DFT results

compound & space group & method & density [g/cm³] & mean distance to the nearest neighbour [Å] & lattice constant a [Å] & lattice constant c [Å] & mean distance from the Y site to its 5 nearest neighbours [Å] \\
\hline
YZn$_{3}$InO$_{6}$ & R3m & r2SCAN & 5.643 & 2.012 & 3.470 & 41.98 & 2.130 \\